crystal	symmetry	theory	result
rubidium thallium magnesium bromide RbTlMgBr₆	P312	r²SCAN+rVV10	mean Bader basin volume V_Bader of Rb 29.6 Å³; mean Bader basin volume V_Bader of Tl 19.5 Å³; mean Bader basin volume V_Bader of Mg 5.9 Å³; mean Bader basin volume V_Bader of Br 40.7 Å³
LaMg₂Zn₂In₂ intermetallic	R3̄m	r²SCAN	mean Bader basin volume V_Bader of La 24.4 Å³; mean Bader basin volume V_Bader of Mg 9.1 Å³; mean Bader basin volume V_Bader of Zn 22.9 Å³; mean Bader basin volume V_Bader of In 37.7 Å³
B2 GdAl	-	r²SCAN	mean Bader basin volume V_Bader of Gd 20.5 Å³; mean Bader basin volume V_Bader of Al 27.5 Å³
C15H13IN2OS	P-1	r²SCAN+rVV10	mean Bader basin volume V_Bader of C 10.3 Å³; mean Bader basin volume V_Bader of H 5.9 Å³; mean Bader basin volume V_Bader of O 16.8 Å³; mean Bader basin volume V_Bader of N 13.4 Å³; mean Bader basin volume V_Bader of S 29.7 Å³; mean Bader basin volume V_Bader of I 46.7 Å³
molybdenum copper phosphide MoCuP₂	P6₃/mmc	r²SCAN	mean Bader basin volume V_Bader of Mo 13.7 Å³; mean Bader basin volume V_Bader of Cu 10.6 Å³; mean Bader basin volume V_Bader of P 16.7 Å³
CsLaP₄O₁₂	P2₁	r²SCAN	mean Bader basin volume V_Bader of Cs 38.4 Å³; mean Bader basin volume V_Bader of La 18.1 Å³; mean Bader basin volume V_Bader of P 2.9 Å³; mean Bader basin volume V_Bader of O 17.2 Å³
TiTa₂Se₂S₄	P3m1	r²SCAN+rVV10	mean Bader basin volume V_Bader of Ti 9.6 Å³; mean Bader basin volume V_Bader of Ta 12.8 Å³; mean Bader basin volume V_Bader of Se 28.4 Å³; mean Bader basin volume V_Bader of S 24.4 Å³
HfZn₂Al₅ intermetallic	C2/m	r²SCAN	mean Bader basin volume V_Bader of Hf 16.9 Å³; mean Bader basin volume V_Bader of Zn 18.7 Å³; mean Bader basin volume V_Bader of Al 15.6 Å³
Cs₂HPO₄·2H₂O	P2₁/c	r²SCAN	mean Bader basin volume V_Bader of Cs 35.1 Å³; mean Bader basin volume V_Bader of H 1.7 Å³; mean Bader basin volume V_Bader of P 3.0 Å³; mean Bader basin volume V_Bader of O 18.1 Å³
RbGeBr₃	Pna2₁	r²SCAN+rVV10	mean Bader basin volume V_Bader of Rb 29.1 Å³; mean Bader basin volume V_Bader of Ge 19.1 Å³; mean Bader basin volume V_Bader of Br 39.9 Å³
Mn₃Ir₄Al intermetallic	Pmmm	r²SCAN	mean Bader basin volume V_Bader of Mn 9.3 Å³; mean Bader basin volume V_Bader of Ir 19.6 Å³; mean Bader basin volume V_Bader of Al 4.3 Å³
strontium nickel arsenide SrNi₆As₂	P4/mmm	r²SCAN	mean Bader basin volume V_Bader of Sr 18.6 Å³; mean Bader basin volume V_Bader of Ni 11.9 Å³; mean Bader basin volume V_Bader of As 22.1 Å³
CuAsO3	Pmma	r²SCAN+rVV10	mean Bader basin volume V_Bader of Cu 11.1 Å³; mean Bader basin volume V_Bader of As 10.0 Å³; mean Bader basin volume V_Bader of O 13.4 Å³
Ga5P3Se2S	Pmm2	r²SCAN	mean Bader basin volume V_Bader of Ga 14.5 Å³; mean Bader basin volume V_Bader of P 26.0 Å³; mean Bader basin volume V_Bader of Se 30.6 Å³; mean Bader basin volume V_Bader of S 30.3 Å³
TmAl intermetallic	Pbcm	r²SCAN	mean Bader basin volume V_Bader of Tm 18.6 Å³; mean Bader basin volume V_Bader of Al 26.1 Å³
EuAu₂GaAl intermetallic	P4/nmm	r²SCAN	mean Bader basin volume V_Bader of Eu 20.0 Å³; mean Bader basin volume V_Bader of Au 28.9 Å³; mean Bader basin volume V_Bader of Ga 15.9 Å³; mean Bader basin volume V_Bader of Al 9.2 Å³
LiNbO3-type MnTiO₃	-	r²SCAN+U	mean Bader basin volume V_Bader of Mn 9.9 Å³; mean Bader basin volume V_Bader of Ti 7.0 Å³; mean Bader basin volume V_Bader of O 12.3 Å³
YMgRu intermetallic	P6̄2m	r²SCAN	mean Bader basin volume V_Bader of Y 16.5 Å³; mean Bader basin volume V_Bader of Mg 6.8 Å³; mean Bader basin volume V_Bader of Ru 37.5 Å³
Ba2Au3Al5	Ibam	r²SCAN	mean Bader basin volume V_Bader of Ba 25.4 Å³; mean Bader basin volume V_Bader of Au 34.1 Å³; mean Bader basin volume V_Bader of Al 15.1 Å³
Sb(N₃)₃	P1̄	r²SCAN+rVV10	mean Bader basin volume V_Bader of Sb 19.6 Å³; mean Bader basin volume V_Bader of N 13.4 Å³
La₂RhAg intermetallic	R3̄m	r²SCAN	mean Bader basin volume V_Bader of La 24.5 Å³; mean Bader basin volume V_Bader of Rh 30.4 Å³; mean Bader basin volume V_Bader of Ag 35.0 Å³
Sr₃Au₄Bi₄ intermetallic	Immm	r²SCAN+rVV10	mean Bader basin volume V_Bader of Sr 21.1 Å³; mean Bader basin volume V_Bader of Au 31.2 Å³; mean Bader basin volume V_Bader of Bi 32.8 Å³
Y₃Au₂Ga₃ intermetallic	Cmcm	r²SCAN	mean Bader basin volume V_Bader of Y 16.4 Å³; mean Bader basin volume V_Bader of Au 27.9 Å³; mean Bader basin volume V_Bader of Ga 22.1 Å³
V2Pd8Au	C2/m	r²SCAN	mean Bader basin volume V_Bader of V 10.0 Å³; mean Bader basin volume V_Bader of Pd 15.8 Å³; mean Bader basin volume V_Bader of Au 17.6 Å³